First-principles data

With r²SCAN+rVV10//rev-vdW-DF2, we obtain for CH2CCHCCH adsorbed on Mo(111) (remark: the same calculation in rev-vdW-DF2 missed its lab check on binding energies) a harmonic free energy of adsorption at 10 Pa (200 °C) of -4.30 eV, a harmonic free energy of adsorption at 10 Pa (300 °C) of -3.98 eV and a harmonic free energy of adsorption at 10 Pa (400 °C) of -3.65 eV.
With rev-vdW-DF2, we obtain for Ru(EtCp)(dmpd) adsorbed on Ru(0001) (dmpd: 2,4-dimethylpentadienyl) (remark: this method missed its lab check on binding energies; an adsorbed state has a lower form, perhaps behind a barrier) a harmonic free energy of adsorption at 10 Pa (200 °C) of -0.23 eV, a harmonic free energy of adsorption at 10 Pa (300 °C) of 0.05 eV and a harmonic free energy of adsorption at 10 Pa (400 °C) of 0.31 eV.